Simulation summary

According to r²SCAN, orthorhombic Ti4Ru3Pt (space group Pmmm) has a formation enthalpy of -0.81 eV/atom.
At the r²SCAN level, AcIrH4 (space group C2/c) shows an incompressibility of 73 GPa.
At the r²SCAN+rVV10 level, tetragonal InGa2Te4 (space group P-42m) shows a colour parameter L* of 62, a CIELAB a* (+ red, − green) of -3, a b* of -5 and a C* value in CIELAB color space of 6.
According to r²SCAN, orthorhombic TlSrAlF6 (space group Imma) has a formation enthalpy of -3.56 eV/atom.
According to r²SCAN, orthorhombic Hf2ZrIr2CuAl3 (space group Amm2) has a worst-axis resistivity scaling figure of merit ρ_0 × λ of 123 ×10⁻¹⁶ Ω m².
According to r²SCAN, monoclinic Ag2Ga8Al (space group C2/m) has a Bader partial charge averaged over Ag sites of -0.48 e, a Bader partial charge averaged over Ga sites of -0.03 e and a Bader partial charge averaged over Al sites of 1.22 e.
At the r²SCAN level, rhombohedral Ti4C2ON (space group R-3m) shows an elastic stiffness C11 of 497 GPa, an elastic stiffness C12 of 138 GPa, an elastic stiffness C13 of 145 GPa, an elastic stiffness C33 of 467 GPa, an elastic stiffness C44 of 165 GPa and an elastic stiffness C14 of -8.6 GPa.
At the r²SCAN+U level, triclinic MgNi2AsO6 (space group P1) shows a V/N of 9.6 Å³ per atom.